First-principles data

monoclinic GeMg$_2$O$_6$Sn$_3$ (No. 8)
functional: MACE-MPA-0 (machine-learned potential)
remark: doubtful: it relaxed to a cell whose proportions differ from the given one's by over 8%
bulk modulus: 58 GPa

hexagonal ruthenium gallium germanide (Ru$_3$GaGe$_2$) (No. 191)
functional: HSE03
calculated band gap: 0.00 eV

hexagonal titanium nickel germanide (TiNi$_6$Ge$_6$) (No. 191)
functional: PBEsol
lowest optical phonon at the zone centre (negative if imaginary): -44.57 cm⁻¹

monoclinic silicon(IV) bromide (No. 15), at 8 gigapascals
functional: r2SCAN
mean electron effective mass: 1.23 electron masses

Ta5NbC3 (P31m), on the lattice of Hf5NbC3
functional: SCAN+rVV10
density of states within about 0.2 eV of the Fermi level: 0.274 states/eV per atom

rhombohedral CsKInBi intermetallic (No. 160)
functional: HSE06
volume: 45.3 Å³ per atom

tetragonal Ag$_4$Zn$_5$Al intermetallic (No. 123)
functional: LAK
remark: doubtful
density of states within about 0.2 eV of the Fermi level: 0.250 states/eV per atom

tetragonal AgHgPS$_4$ (No. 82), keeping the NaHgPS$_4$ lattice
functional: HSE06
mean electron effective mass: 0.25 electron masses

cubic Nb$_2$CrMn intermetallic (No. 225)
functional: r2SCAN
volume: 14.4 Å³ per atom

tetragonal indium bismuth selenide (In$_2$BiSe) (No. 123)
functional: GAM
remark: without LO-TO splitting
highest zone-center phonon frequency: 112 cm⁻¹

monoclinic Cd$_3$Se$_2$Te$_2$Zn (No. 6), P1 chemical order, 58% hetero-pairs
functional: Stillinger-Weber (force field)
shear modulus (Hill average): 25.63 GPa
Young's modulus (Hill average): 66.10 GPa
highest zone-centre vibration of the computed cell: 293.6 cm⁻¹
energy relative to the C2 order: 6.901 meV/atom
Poisson's ratio (Hill average): 0.289
longitudinal speed of sound in a polycrystal: 3.869 km/s

tetragonal sodium iron tin selenide (Na$_2$FeSnSe$_4$) (No. 82)
functional: PBEsol
remark: not the ground state
density: 3.968 g/cm³
mean distance to the nearest neighbour: 2.528 Å
lattice constant a: 6.671 Å
lattice constant c: 10.09 Å
mean distance from the Fe site to its 4 nearest neighbours: 2.365 Å